Simulation summary

Calculations on ordered PbMnS0.5Te1.5 (#12) with DFT-r2SCAN (remark: not the ground state) yield a hole mass (harmonic mean over directions) of 0.237 m_e and a largest spin moment on one atom of 4.476 μB.
Calculations on 1T-hafnium(IV) selenide (+3% axial strain along [0001] at fixed cross-section) with r2SCAN+D3(BJ) yield a hole mass (harmonic mean over directions) of 0.276 m_e, an energy relative to the unstrained cell of 2.016 meV/atom and a uniaxial stress, positive in tension of 0.867 GPa.
Calculations on ordered GeS0.25Se0.75 (#6) (+1% [010] uniaxial strain) with DFT (LDA) (remark: doubtful: it relaxed to a cell whose proportions differ from the given one's by over 8%) yield a hole mass (harmonic mean over directions) of 0.360 m_e, an energy relative to the unstrained cell of 0.422 meV/atom and a uniaxial stress, positive in tension of 0.625 GPa.
Calculations on HfCa2O4 (#139) with MGGAC yield a hole mass (harmonic mean over directions) of 1.442 m_e.